DFT results

At the PBE+U level, tetragonal F$_3$Li$_3$Ni$_2$O$_2$ (I4/mmm) shows a lattice constant a of 2.932 Å and a lattice constant c of 20.68 Å.

According to PET-OMat-S+D3(BJ) (machine-learned potential), Sb6SeTe8 (Cm) has a formation energy of -0.1 eV/atom.

At the rigid-ion Morse (force field) level, ilmenite-type MgGeO3 (R-3) (-0.75% uniaxial strain along [11-20]) shows an energy relative to the unstrained cell of 0.529 meV/atom and a uniaxial stress, positive in tension of -2.263 GPa.

At the HSE06@PBE level, orthorhombic BiNbO$_6$Sr$_2$ (Amm2) shows a computed smallest direct gap of 4.732 eV.

At the MACE-MPA-0 (machine-learned potential) level, CdIn2SiO6 (P-6m2) (remark: without LO-TO splitting) shows a highest zone-center phonon frequency of 1006 cm-1.

At the DFT-PBEsol level, orthorhombic lithium orthovanadate (Pmn2$_1$) shows a lowest optical phonon at the zone centre (negative if imaginary) of 141.3 cm⁻¹, a mean electronic relative permittivity of 3.248 and a long-wavelength refractive index (mean over directions) of 1.802.

At the DFT-PBEsol level, trigonal AlIn$_2$P$_3$ (P3m1) shows a shear modulus (Hill average) of 35.75 GPa, a Young's modulus (Hill average) of 92.11 GPa, an elastic constant C11 of 127.0 GPa, an elastic constant C12 of 48.53 GPa and an elastic constant C13 of 40.75 GPa.

According to RPBE, orthorhombic GeHfO$_8$Zr$_2$ (Pmm2) (remark: doubtful: it includes the strain energy of another functional's geometry) has a formation energy of -2.8 eV/atom.

According to DFT-PBE, Co2PtCu4 (R3m) (remark: doubtful: it includes the strain energy of another functional's geometry) has a formation energy of 0.1 eV/atom.

At the DFT-PBEsol level, InGaSbAs (P3m1) shows a density of states within about 0.2 eV of the Fermi level of 0.117 states/eV per atom.

According to PET-OMat-S (machine-learned potential), monoclinic ordered In$_{0.5}$Al$_{0.25}$Ga$_{0.25}$Sb (Pm) has a volume of 33 Å³/atom.

At the DFT-PBE level, orthorhombic HgSeSnTe (Ima2) shows a volume of 30 Å³/atom.

At the r2SCAN+SOC level, hexagonal AuC$_6$ (P6/mmm) (pressure: 6 GPa) shows a density of states within about 0.2 eV of the Fermi level of 0.145 states/eV per atom.

At the PET-MAD-S 1.6 (machine-learned potential) level, InAl2As3 (P3m1) (on the lattice of GaAl2As3) shows a bulk modulus of 87 GPa.

At the DFT-PBEsol level, rhombohedral InO$_3$Sc (R$\bar{3}$) shows a volume of 13 Å³/atom.

At the MACE-MPA-0 (machine-learned potential) level, K3TaNb2O9 (Cm) (-2% biaxial strain in the (100) plane) shows an energy relative to the unstrained cell of 7.544 meV/atom and a mean in-plane stress, positive in tension of -5.058 GPa.

According to GFN1-xTB (tight binding), PbSi5C6 (P3m1) has a mean electron effective mass of 0.71 m_e.

According to DFT-PBEsol, a 2D slab of ordered Mg$_{0.5}$Cd$_{0.5}$Br$_2$ has a mean distance to the nearest neighbour of 2.693 Å, a height between the outermost atoms of 3.101 Å, a lattice constant a of 3.887 Å, a lattice constant b of 6.754 Å and a mean distance from the Br site to its 3 nearest neighbours of 2.723 Å.

At the optB88-vdW level, rhombohedral Mn$_2$PSbSe$_6$ (R3) shows a computed band gap of 0.0 eV.

According to DFT-PBE, cubic manganese gallium nitride (Pm$\bar{3}$m) (+1% isotropic strain within the (001) plane) has a density of 7.574 g/cm³, a mean distance to the nearest neighbour of 2.048 Å, a shortest distance from Mn to its first shell of neighbours of 1.877 Å, a longest distance from Mn to its first shell of neighbours of 1.905 Å and a strain normal to the (001) plane of -0.513 %.

According to SevenNet-0 (machine-learned potential), tetragonal Al$_2$Ga$_4$P$_3$Sb$_3$ (P$\bar{4}$m2) has an elastic constant C44 of 23.25 GPa, a Poisson's ratio (Hill average) of 0.338, a Vickers hardness (empirical estimate) of 3.145 GPa, a longitudinal speed of sound in a polycrystal of 4.394 km/s, a transverse speed of sound in a polycrystal of 2.174 km/s and an elastic Debye temperature of 249.0 K.

According to PET-MAD-S 1.6 (machine-learned potential), rhombohedral ordered MgS$_{0.6}$Se$_{0.4}$ (R3m) (remark: without LO-TO splitting) has a highest zone-center phonon frequency of 400 cm-1.

According to PW91, trigonal Pb$_3$Se$_2$Te (P$\bar{3}$m1) (+0.75% isotropic strain within the (0001) plane) has an energy relative to the unstrained cell of 0.712 meV/atom and a mean in-plane stress, positive in tension of 0.488 GPa.

According to DFT-PBEsol, hexagonal HfMoN$_2$ (P$\bar{6}$m2) (+1.6% [1$\bar{1}$00] uniaxial strain) has a lattice constant a of 3.638 Å, a lattice constant c of 4.380 Å, a density of 10.15 g/cm³, a mean distance to the nearest neighbour of 2.083 Å, a shortest distance from Hf to its first shell of neighbours of 2.084 Å and a longest distance from Hf to its first shell of neighbours of 2.190 Å.